Relaxed structures from a DFT study of the gas-phase oxidative addition RhCl3 + HBr → RhHBrCl3

They can include metastable forms and fragments. Learned potentials proposed many of the starting structures.

A free molecule (1 Br, 3 Cl, 1 H and 1 Rh atoms, triplet), relaxed in ωB97X-D3(BJ):
6
pbc="F F F"
Rh -0.116 -0.267 -0.076
Br -0.168 1.743 -1.499
Cl -1.493 1.406 0.781
Cl -0.497 -1.709 1.53
Cl 1.21 -1.42 -1.395
H 1.064 0.246 0.659

A free molecule (1 Br, 3 Cl, 1 H and 1 Rh atoms, singlet), relaxed in ωB97X-D3(BJ):
6
pbc="F F F"
Rh -0.303 0.039 0.023
Br 1.176 1.151 -1.614
Cl -1.443 -1.1 -1.466
Cl -1.274 -0.549 1.896
Cl 1.195 1.547 0.997
H 0.65 -1.088 0.164
